DFT results

Ga_Si at the C-core 90° Shockley partial in the basal plane of silicon carbide (SiC) (space group P6_3mc) (4H polytype, Burgers vector 1/3⟨1-100⟩, line along ⟨11-20⟩, glide plane (0001), core structure: glide set, with the single-period reconstruction, one defect per 12.3 Å of line) was studied in r2SCAN meta-GGA (remark: this method missed its lab check in Si), where its binding energy to the dislocation in charge state -1 (positive = attractive) equals 0.49 eV and its binding energy to the dislocation in charge state 0 (positive = attractive) equals 0.81 eV.

Within r2SCAN meta-GGA, hydrogen interstitial at the As-core Lomer edge dislocation in gallium(III) arsenide (GaAs) (space group F-43m) (Burgers vector 1/2⟨110⟩, line along ⟨110⟩, glide plane (001), core structure: 5/7 ring, one defect per 16.0 Å of line) (remark: this method missed its lab check in Si; may be much too strong, as the cell's other dislocations add to the shear; the clean dislocation would itself be charged; includes the potential of a charged line, which depends on the cell; the crystal between the cell's cores is strongly sheared) is found to have a defect–dislocation binding energy (>0 attractive), Fermi level 47% up the band gap, core charge -1, bulk charge +1 of 0.93 eV.